According to hybrid DFT (HSE06), the calcium hydride CaH$_2$ (P4$_2$/mnm) has a calculated energy gap of 4.1 eV.
At the DFT (r2SCAN) level, LiBaIrF6 (F-43m) shows a scattering efficiency S of the strongest band at Raman shifts above 50 cm⁻¹ of 43.1 10⁻⁹ per cm and steradian, a total Raman scattering efficiency above 50 cm⁻¹ (excluding LO modes) of 125.1 10⁻⁹ per cm and steradian, an integrated intensity of the strongest Raman mode normalized to the total spectral area of 34 % and a maximum zone-center phonon frequency without the nonanalytic correction of 581 cm^-1.
According to r²SCAN+rVV10, a GaCd$_2$SbS$_2$(010) slab (Cmc2$_1$) has a surface energy per unit area of 0.5 J/m².
According to hybrid DFT (HSE06), the cadmium zinc beryllium telluride Cd$_2$ZnBe$_7$Te$_{10}$ (P$\bar{4}$m2) has a calculated lowest direct bandgap of 2.31 eV.
At the r²SCAN+rVV10 level, ZnIn6SiAs2Se9 (P3m1) shows a static k value of 9.
According to DFT (r2SCAN), TaMoRe$_2$ intermetallic (Fm$\bar{3}$m) has an atomic volume of 16 Å³/atom.
According to DD-r²SCANH with spin-orbit coupling, the potassium copper thorium sulfide KCuThS$_3$ (Cmcm) has an energy by which the lowest direct gap exceeds the band gap with the DD-r2SCANH functional of 0.04 eV.
According to DFT (r2SCAN), the (11$\bar{2}$1) face of magnesium tantalum nitride MgTa$_2$N$_3$ (P6$_3$/mcm) has a surface energy per unit area of 2.6 J/m².
At the DFT (r2SCAN) level, MgNi3B2 (P6/mmm) shows a formation enthalpy of -0.3 eV per atom.
At the r²SCAN+rVV10 with the gap of HSE06, with independent particles level, Mg$_3$GeSe$_4$ (P4/nmm) shows an optical constant k of the film at 193 nm of 2.17 and a 193 nm refractive index (RI) of the film of 2.31.
According to DFT (LDA), Cu3In (I4/mmm) has a magnetic moment of 0.0 μ_B/atom.
At the DFT-PBEsol level, the magnesium nickel hydride MgNiH$_3$ (Pm$\bar{3}$m) shows a rigidity modulus of 45 GPa and a modulus of elasticity in tension of 119 GPa.